{"compound": "Al-Ta co-doped Pbcn HfO2 (3.12 cat.% Al, 3.12 cat.% Ta)", "system": "stress-free, one quasi-random Hf30AlTaO64 cell", "method": "LDA", "remark": "not checked against measurements", "shortest edge of the pseudocubic cell [Å]": 4.865, "middle edge of the pseudocubic cell [Å]": 5.126, "longest edge of the pseudocubic cell [Å]": 5.623}
{"compound": "antipolar orthorhombic (Pbca) HfO2 doped with 37.5 cat.% Ce", "system": "stress-free, one quasi-random Hf20Ce12O64 cell", "method": "r2SCAN+rVV10", "shortest edge of the pseudocubic cell [Å]": 5.194, "middle edge of the pseudocubic cell [Å]": 5.208, "longest edge of the pseudocubic cell [Å]": 5.328}
{"compound": "polar orthorhombic (Pca21) Hf0.5Zr0.5O2 with Ca on 3.12% of the cation sites and compensating vacancies on 1.56% of the O sites", "system": "clamped to the polar phase's (111) plane at -1% biaxial strain, in its own lowest orientation, one quasi-random Zr16Hf15CaO63 cell", "method": "LDA", "remark": "not checked against measurements", "shortest edge of the pseudocubic cell [Å]": 4.989, "middle edge of the pseudocubic cell [Å]": 5.019, "longest edge of the pseudocubic cell [Å]": 5.175}
{"compound": "Ce-doped tetragonal ZrO2 (P42/nmc) with 6.25% of the cation sites substituted", "system": "clamped to the polar phase's (001) plane at -3% biaxial strain, in its own lowest orientation, one quasi-random Zr30Ce2O64 cell", "method": "r2SCAN+rVV10", "remark": "not checked against measurements", "shortest edge of the pseudocubic cell [Å]": 4.935, "middle edge of the pseudocubic cell [Å]": 5.130, "longest edge of the pseudocubic cell [Å]": 5.262}
{"compound": "m-HfO2 (space group P21/c) with substitutional Al at 12.5% and Ce at 6.25% of cation sites plus charge-compensating vacancies at 3.12% of O sites", "system": "stress-free, one quasi-random Hf26Al4Ce2O62 cell", "method": "r2SCAN", "remark": "not checked against measurements", "shortest edge of the pseudocubic cell [Å]": 5.100, "middle edge of the pseudocubic cell [Å]": 5.130, "longest edge of the pseudocubic cell [Å]": 5.302}
{"compound": "monoclinic (P21/c) ZrO2 with Cd on 3.12% of the cation sites and compensating vacancies on 1.56% of the O sites", "system": "stress-free, one quasi-random Zr31CdO63 cell", "method": "r2SCAN", "remark": "not checked against measurements", "shortest edge of the pseudocubic cell [Å]": 5.161, "middle edge of the pseudocubic cell [Å]": 5.227, "longest edge of the pseudocubic cell [Å]": 5.338}
{"compound": "antipolar orthorhombic (Pbca) ZrO2 doped with 6.25 cat.% Ge", "system": "clamped to the polar phase's (111) plane at +1% biaxial strain, in its own lowest orientation, one quasi-random Zr30Ge2O64 cell", "method": "r2SCAN", "remark": "not checked against measurements", "shortest edge of the pseudocubic cell [Å]": 5.068, "middle edge of the pseudocubic cell [Å]": 5.118, "longest edge of the pseudocubic cell [Å]": 5.279}
{"compound": "Ga-P co-doped m-HfO2 (P21/c), 9.38 cat% Ga and 9.38 cat% P", "system": "stress-free, one quasi-random Hf26Ga3P3O64 cell", "method": "LDA", "remark": "not checked against measurements", "shortest edge of the pseudocubic cell [Å]": 5.035, "middle edge of the pseudocubic cell [Å]": 5.117, "longest edge of the pseudocubic cell [Å]": 5.278}
{"compound": "Gd-Nb co-doped m-HfO2 (P21/c), 3.12 cat% Gd and 3.12 cat% Nb", "system": "stress-free, one quasi-random Hf30GdNbO64 cell", "method": "r2SCAN", "remark": "not checked against measurements", "shortest edge of the pseudocubic cell [Å]": 5.122, "middle edge of the pseudocubic cell [Å]": 5.191, "longest edge of the pseudocubic cell [Å]": 5.300}
{"compound": "(Gd, F)-codoped Hf0.5Zr0.5O2 in the antipolar Pbca structure (6.25% cation and 3.12% anion substitution, respectively)", "system": "stress-free, one quasi-random Hf15Zr15Gd2O62F2 cell", "method": "PBEsol", "remark": "not checked against measurements", "shortest edge of the pseudocubic cell [Å]": 5.030, "middle edge of the pseudocubic cell [Å]": 5.089, "longest edge of the pseudocubic cell [Å]": 5.254}
{"compound": "tetragonal (P42/nmc) ZrO2 co-doped with Gd on 12.5% and Ge on 6.25% of the cation sites, with compensating vacancies on 3.12% of the O sites", "system": "stress-free, one quasi-random Zr26Gd4Ge2O62 cell", "method": "r2SCAN+rVV10", "remark": "not checked against measurements", "shortest edge of the pseudocubic cell [Å]": 5.110, "middle edge of the pseudocubic cell [Å]": 5.154, "longest edge of the pseudocubic cell [Å]": 5.168}
{"compound": "tetragonal (P42/nmc) Hf0.5Zr0.5O2 with Al on 3.12% of the cation sites, Sc on 3.12% of the cation sites and compensating vacancies on 1.56% of the O sites", "system": "stress-free, one quasi-random Hf15Zr15AlScO63 cell", "method": "r2SCAN+rVV10", "remark": "not checked against measurements; the tetragonal cell is distorted, and is tetragonal only on average", "shortest edge of the pseudocubic cell [Å]": 5.059, "middle edge of the pseudocubic cell [Å]": 5.070, "longest edge of the pseudocubic cell [Å]": 5.172}